formula	space group	functional	result
Au2NiSn	R3m	r2SCAN+SOC	density of states within about 0.2 eV of the Fermi energy 0.529 states/eV per atom; average vF 6.366 10⁵ m/s
TiGa7	Fm-3m	HSEsol	density of states within about 0.2 eV of the Fermi energy 0.456 states/eV per atom